DFT results

DFT-r2SCAN gives the S_As–H_i pair in CuAu-type In0.5Ga0.5As (In and Ga in alternate (001) planes (the real alloy is mostly random), charge 0, Cs symmetry, atom: the defect's S, with 1 Ga and 2 In as neighbours) a single-atom spring constant k_max along the stiffest direction with all other atoms clamped of 8.30 eV/Å², an on-site IFC (intermediate axis, other atoms fixed) of 8.06 eV/Å² and a self-force constant along the softest principal axis with the rest of the lattice frozen of 3.65 eV/Å².
ωB97M-V/C-PCM//B3LYP-D4 gives the aqueous cleavage of the B-O bond of BF2-OSi(OH)3 (a cluster model of borosilicate glass) by H2F3⁻ (3 further explicit waters, etchant at 1 mol/L, associative path) (remark: this method missed its lab check) an activation free energy at 25 °C (largest rise from the reactants or any earlier minimum, on or off the pathway) of 81.1 kJ mol⁻¹ and a per-bond log10 TST rate (rate in s⁻¹) for 1 M etchant at T = 25 °C of -1.4.
RPBE//r2SCAN+rVV10 gives the ligand transfer F* + BBr3 → Br* + BFBr2, which hands Br to a top In atom (originally bonded to 6 F) on InF3(01-12) surface (surface area of 1.17 nm² per cell) (remark: r2SCAN+rVV10 missed its lab check on barriers; a more strongly bound state lies off this path; includes a rearrangement after desorption; no saddle was found) an overall energy barrier, desorption included (largest energy rise from any state to any later state) of 0.25 eV.
harmonic transition-state theory on rev-vdW-DF2 gives the reaction CH3CH2OH* → CH3CHOH* + H* on Rh(111) precovered with 1.9 acac per nm² (1.57 nm² cell, acac: acetylacetonate) (remark: this method missed its lab check on clean surfaces' barriers) a decadic logarithm of the forward rate coefficient in s⁻¹ at 200 °C of 5.3, a decadic logarithm of the forward rate coefficient in s⁻¹ at 300 °C of 6.6, a decadic logarithm of the forward rate coefficient in s⁻¹ at 400 °C of 7.5 and a log10(k_rev/s⁻¹) at 300 °C, per site at unit coverages of 8.1.
r2SCAN+rVV10 gives CH4 adsorbed on bare 4H-SiC(11-20) (intact molecule, surface coverage 0.93 nm^-2) a d_min(H_ads···Si_surf), nonbonded of 2.22 angstrom and a maximum change in C–H bond length upon adsorption of 0.016 angstrom.
harmonic transition-state theory on RPBE//rev-vdW-DF2 predicts that the reaction AlCpCl2* → AlCpCl* + Cl* on Al-terminated Ni2Al3(10-11) has a decadic logarithm of the forward rate coefficient in s⁻¹ at 200 °C of 4.8, a decadic logarithm of the forward rate coefficient in s⁻¹ at 300 °C of 5.9, a decadic logarithm of the forward rate coefficient in s⁻¹ at 400 °C of 6.7, a log10(k_rev/s⁻¹) at 300 °C, per site at unit coverages of 7.9 and a reactive sticking coefficient at 300 °C (log10) of 0.0.
rev-vdW-DF2 gives F at the coincidence interface of Ru(0001) with two sheets of graphene (one solute atom per 0.82 nm², matched at 13:16 surface cells, rotated by 13.9°, graphene strained by -1% and -1%) (remark: the same calculation in r2SCAN missed its lab check; an idealized interface, with no sites tried inside the graphene) a Rice–Wang ΔW_sep per solute atom (solute on the graphene fracture surface, < 0 if embrittling) of 0.60 eV.
LAK on r2SCAN geometries gives an O atom (bonded to 2 Ga and 1 Zn; 3.24 Å from the defect) at interstitial H (charge -1; as H on metal; nearest metals Zn at 1.6 Å, Ga at 1.9 Å, Ga at 3.0 Å, Ga at 3.1 Å and Ga at 3.2 Å) in amorphous In-Ga-Zn oxide (In:Ga:Zn = 1:2:1) (remark: such values missed their lab check; a learned potential made the glass; usually not the lowest form at this charge) a NQCC C_Q for ¹⁷O of 4.77 MHz.
r2SCAN+rVV10 predicts that wurtzite Al0.67Sc0.33N(0001) sandwiched between short-circuited Ru(0001) electrodes (8 cation planes thick, ordered alloy with zigzag chains of the rarer cation, hcp Ru strained to fit the film, abrupt single-domain model, with 1 N added for each outermost cation at its top interface, polarized away from the top interface) (remark: not checked against measurements) has a Pz(film center)/Pz(bulk) of 95 %.
HSE06 on r2SCAN geometries gives an H atom (neighbours Zn at 1.64 Å (which has 3 O), Zn at 1.73 Å (3 O); nearest O at 2.67 and 2.71 Å) at an O vacancy with one H 2.3 Å away (charge -1; as H on metal; the missing O was bonded to 1 In, 1 Ga and 1 Zn; the metals nearest to the vacant site are Ga at 1.6 Å, In at 1.8 Å, Zn at 2.6 Å, Zn at 2.9 Å and Ga at 3.4 Å) in amorphous 2:1:1 indium-gallium-zinc oxide (remark: such values missed their lab check, which had only other elements; a learned potential made the glass; metals trap two of the electrons, and in HSE06 such forms are almost never as stable as charge +1) an electric quadrupole coupling constant C_Q of the ²H nucleus of 0.078 MHz and a ηQ of 0.23.
ωB97M-V/SMD//B3LYP-D4 with no outer waters gives the aqueous-phase reaction [Zr(OH)2(H2O)6]²⁺ + C2H4O2 → [Zr(C2H3O2)(OH)(H2O)5]²⁺ + 2 H2O (ligand, in any protonation state: acetate) (remark: not checked against measurements, and ωB97M-V/SMD's mean absolute error on binding constants is 9.3 log units) a log Keq at 25 °C of 5.0 and a ΔG°_rxn(25 °C) of -28.8 kJ mol⁻¹.
DFT-HSE06 gives a Pt_Ti center in antiferrodistortive TiSrO3 (charge -1, spin 1/2, about C1 symmetry, nucleus: O with 1 Ti at 1.92 Å, 1 Pt at 2.00 Å and 4 Sr at 2.62 to 2.90 Å, 2.0 Å from the atom with the most spin) (remark: some of the distortion may be the host's own) a ¹⁷O principal hyperfine coupling constant (smallest in magnitude) of -10.5 MHz, a ¹⁷O principal hyperfine coupling constant (middle by magnitude) of -10.6 MHz, a ¹⁷O A-tensor eigenvalue of largest magnitude of -16.0 MHz and a core spin-polarisation contribution to A_iso(¹⁷O) of 0.88 MHz.
DFT-r2SCAN gives an In atom (bonded to 6 O; 3.78 Å from the defect) at an O vacancy (charge 0; the missing O was bonded to 4 In; nearest metals In at 1.9 Å, In at 1.9 Å, In at 2.3 Å, In at 2.4 Å and In at 3.8 Å) in amorphous In-Zn oxide (In:Zn = 5:1) (remark: such values missed their lab check, which had only other elements; a learned potential made the glass; it may ionize in a larger cell; the sign means little, as η is near 1) a ¹¹⁵In NMR quadrupolar coupling parameter C_Q of -156 MHz and a ηQ of 0.90.
rev-vdW-DF2 predicts that cyclo[CH(SiH3)CHCHCHCH]* + * → cyclo[CH(SiH2)CHCHCHCH]* + H* on Mo/Si-terminated MoSi2(110) of the tetragonal polymorph (remark: not checked against measurements) has a ΔE_rxn (species adsorbed separately) of -0.11 eV.
harmonic transition-state theory on optB88-vdW//rev-vdW-DF2 gives the reaction chd* → cyclo[CH2CHCHCHCHCH]* + H* on Mo(110) precovered with 10.7 CO per nm² (1.12 nm² cell, chd: 1,3-cyclohexadiene) (remark: the same calculation in rev-vdW-DF2 missed its lab check on clean surfaces' barriers; may be too fast, as any rise to the separated fragments isn't counted) a decadic logarithm of the forward rate coefficient in s⁻¹ at 200 °C of -0.9, a decadic logarithm of the forward rate coefficient in s⁻¹ at 300 °C of 0.9 and a decadic logarithm of the forward rate coefficient in s⁻¹ at 400 °C of 2.3.
LAK on r2SCAN geometries gives an O atom (bonded to 2 Ga and 1 Zn; 2.78 Å from the defect) at interstitial H (charge +1; as a hydroxyl; nearest metals Zn at 2.3 Å, Ga at 2.4 Å, Zn at 2.5 Å, Ga at 2.6 Å and Zn at 3.1 Å) in amorphous In-Ga-Zn oxide (In:Ga:Zn = 1:1:4) (remark: such values missed their lab check; a learned potential made the glass; includes a lasting rearrangement of the glass) a NQCC C_Q for ¹⁷O of 5.39 MHz.
rev-vdW-DF2//r2SCAN+rVV10 predicts that the reaction O-Ni(dmamp)* + H2O → O-Ni(OH)* + Hdmamp (co-reactant's ligand exchange; following O-H* + Ni(dmamp)2 → O-Ni(dmamp)* + Hdmamp; the grafted Ni is bonded to one O and one OH of the surface; dmamp = 1-dimethylamino-2-methyl-2-propoxo) on hydroxylated α-cristobalite SiO2(101) with 4.9 single silanols per nm² (A = 1.63 nm² per surface cell) (remark: not checked against measurements; its electronic state is in doubt; the reference surface isn't in its lowest form; the reference surface relaxed to a lower form) has an adsorption energy before reaction (negative if bound) of -0.50 eV, a reaction energy with both reactants and products at infinite separation of 1.62 eV, a reaction energy for the lowest-energy site found, between separated reactants and separated products of 1.33 eV and a ΔE_rxn from the separated reactants to the adsorbed products, prior to desorption of -0.25 eV.
ωB97M-V//r2SCAN+rVV10 gives the etch step (*N)2SiF2 + HF(g) + NH3(g) → (*N)SiF3 + *NH + NH3(g) (HF breaking the Si-N back bond, with NH3 as the proton's relay; once the site has reacted with 1 HF; the site also has a dative bond to *NH2) on β-Si3N4 (0001) slab with 6.0 surface NH2 and 6.0 surface NH per square nanometer (surface area of 1.50 nm² per cell) (remark: r2SCAN+rVV10 missed its lab check on barriers) an Ea from the adsorbed state of 1.43 eV, an ETS relative to the separated reactants of 0.13 eV and a reverse activation barrier relative to the adsorbed products of 1.21 eV.
HSE06 ΔSCF on r2SCAN+rVV10 geometries gives an Al atom (in C4H10Al; bonded to 2 C, and to Cl of the surface) of reacted AlEt3 (split into C4H10AlCl (with Cl from the slab, with no bond to the surface) and C2H5 (on Si)) on Si0.5Ge0.5(100)-(2×1):Cl with one Cl per dimer atom (adsorption density 0.82 nm⁻²) (remark: its lab check passed, but had no case like this; one random arrangement of the alloy; its calibration, in a metal, may not carry over; other products may be lower) an EB(Al 2p3/2) (adsorbate-free surface E_vac = 0, calibrated to one experimental line) of 78.49 eV.
DFT-r2SCAN predicts that an O atom (bonded to 3 Ga at 1.89 to 1.92 Å) (the lower in coupling of 2 such) in amorphous Ga2O3 (defect-free quenched configuration #8) (remark: such values missed their lab check; a learned potential made the glass) has a NQCC C_Q for ¹⁷O of 5.56 MHz and a ηQ of 0.08.
harmonic transition-state theory on r2SCAN+rVV10//rev-vdW-DF2 predicts that the dissociation of SiH2I* into SiHI* and H* on the Si-terminated HfSi(210) surface (lattice parameters b < c < a) (remark: the same calculation in rev-vdW-DF2 missed its lab check on barriers; the barrier may be far too high, as the path may not begin at the reactant's lowest pose) has a decadic logarithm of the forward rate coefficient in s⁻¹ at 200 °C of 8.8, a decadic logarithm of the forward rate coefficient in s⁻¹ at 300 °C of 9.5, a decadic logarithm of the forward rate coefficient in s⁻¹ at 400 °C of 10.1 and a log10(k_rev/s⁻¹) at 300 °C, per site at unit coverages of 10.3.
DFT-r2SCAN predicts that mode I cleavage on (210) in cubic TiC (space group Fm-3m) (interlayer spacing 0.97 Å at the cut, mixed Ti/C termination on both faces) has a broken-bond density of 28.7 per nm² and a longitudinal stiffness coefficient C_nnnn along the plane normal n of 523 GPa.
B3LYP-D4/C-PCM predicts that the third transition state for Si–N bond breaking in silicon nitride wet etching by aqueous H2PO4⁻ (cluster model Si(NHSiH3)F2-NHSiH3) (3 further explicit waters, etchant at 1 mol/L, associative path; at this point: Si-N breaks) has a Si-N bond distance (bond to the leaving group) of 2.712 angstrom and an imaginary frequency (absolute value) of 73 cm⁻¹.
transition-state theory with Eckart tunneling on ωB97M-V//ωB97X-D3(BJ) predicts that Al(CH3CH(CH3)O)(CH3)2(g) + CH3OH(g) → Al(CH3CH(CH3)O)(CH3O)(CH3)(g) + CH4(g) (remark: this method missed its lab check on rates; overstated, as the saddle lies below the reactants) has a log10(k∞/cm³ molecule⁻¹ s⁻¹) at 100 °C of -13.8, a log10(k∞/cm³ molecule⁻¹ s⁻¹) at 200 °C of -14.1, a log10(k∞/cm³ molecule⁻¹ s⁻¹) at 300 °C of -14.3 and a log10(k∞/cm³ molecule⁻¹ s⁻¹) at 400 °C of -14.4.
DFT-HSE06 gives the Al_Si–Al_Si pair in sinoite (Si2N2O) (charge +1, spin 3/2, about C1 symmetry, nucleus: Si with 1 O at 1.61 Å and 3 N at 1.70 to 1.77 Å, 3.51 Å from the atom with the most spin) (remark: the isotropic part lacks core polarization) a ²⁹Si A-tensor principal component of least magnitude of 8.58 MHz, a ²⁹Si A-tensor principal component of second-largest magnitude of 8.86 MHz and a largest-magnitude principal value of the ²⁹Si hyperfine tensor of 9.15 MHz.
HISS gives one N atom replacing one O atom in amorphous Ga-Zn oxide (Ga:Zn atomic ratio 1:2) (remark: a learned potential made the glass; not checked against measurements, and a related check on crystals missed; a single hole may be bound too weakly) a σ(U) over sites of 0.61 eV.
PBEsol ΔSCF on r2SCAN+rVV10 geometries predicts that a C atom (bonded to 3 H and C; one of 2 alike) of intact adsorbed iPrOH on monoclinic HfO2(001) hydroxylated to 7.6 bridged OH groups/nm² (adsorption density 0.95 nm⁻²) (remark: not checked against measurements) has a core-level C 1s binding-energy shift relative to C bonded to 3 H and C in gaseous iPrOH, a mean over 2 such atoms of -0.23 eV.
optB86b-vdW gives SnSSe (Se-Sn-S from the top) on SnS2 in the AbC AbC stacking (stacking listed bottom to top, anions in uppercase, layers strained to a common in-plane lattice constant) (remark: not checked against measurements; sensitive to the choice of valence shells) an interlayer distance between facing atomic planes of 2.872 angstrom.
rev-vdW-DF2 on r2SCAN+rVV10 geometries predicts that single Sc atom on free-standing monolayer 1H-WSe2 with a V_WSe6 vacancy complex (one W and its six Se neighbours missing) (remark: not checked against measurements; the empty opening is metastable; leaving the opening costs more) has an energy barrier for passing through the monolayer from its lowest-energy site of 0.43 eV.
PBEsol on r2SCAN+rVV10 geometries predicts that the 8-formula-unit CaTiO3 perovskite supercell with 1 Na substituted for Ca and 1 Ta for Ti (one SQS supercell relaxed to zero stress, P1 symmetry, pseudocubic a ≤ b ≤ c) (remark: not checked against measurements) has a mean Z*aa(Ti) of 6.89 e, an avg. Ti Born effective charge (BEC, bb component) of 6.81 e, a ⟨Z*cc⟩ of Ti of 6.64 e, a mean Z*aa(Ta) of 7.75 e, an avg. Ta Born effective charge (BEC, bb component) of 7.58 e and a ⟨Z*cc⟩ of Ta of 7.75 e.
DFT-PBEsol gives HfO2 (polar orthorhombic Pca2₁) doped with Y on 12.5% of the cation sublattice and charge-balanced by vacancies on 3.12% of O sites ((001) film, -2% epitaxial strain, one Hf28Y4O62 SQS supercell) (remark: not checked against measurements) a cell length a of 5.134 angstrom, a unit-cell edge b of 4.954 angstrom and a c-axis lattice parameter of 5.175 angstrom.
PBEsol ΔSCF on HSE06 geometries gives an In atom (bonded to 1 N at 2.12 Å and 5 O at 2.17 to 2.45 Å; bonded to the added N; 1.0 Å into the amorphous InGaZnO4 from the interface) at an O vacancy with added N (charge -1; 0.1 Å into the amorphous InGaZnO4 from the interface) in a stack of amorphous InGaZnO4 capped with amorphous Al2O3 (remark: atoms' shifts narrowly missed their lab check; one small model of the interface; includes a wider rearrangement of the stack) an In 3d CLS vs. the same atom with the defect absent of -0.45 eV, an initial-state In 3d binding energy shift relative to the same atom in the defect-free structure of -0.34 eV and a core-hole screening contribution to the In 3d shift with respect to the same atom in the absence of the defect of -0.11 eV.